Simulation summary

crystal  symmetry  theory  calculated E_g [eV]
GdAu3O6  P-3  PBE0  4.0
NaTlCl2  R-3m  HSE06  3.8
ordered Hg0.5Zn0.5Se  P3_221  HSE06+D3  1.6
Mg9GaO8  P-3m1  r²SCAN  0.0
TaNiOs  Pnma  r²SCAN  0.0
GeNbCl6F2  C2/m  HSE06  3.1
Ag4Mn3O8  R-3m  r2SCAN+U  0.7
VO(PO4)  C2  r2SCAN+U  2.0
Ba8Fe7GaSi4O28  P1  r2SCAN+U  3.0
K2Hg2Sb2Te5S  Pmn21  r2SCANh  1.5
ZnBe3Se4  P63mc  r2SCAN+rVV10  3.2
Mg5Ga6O14  C2/m  HSE06  4.7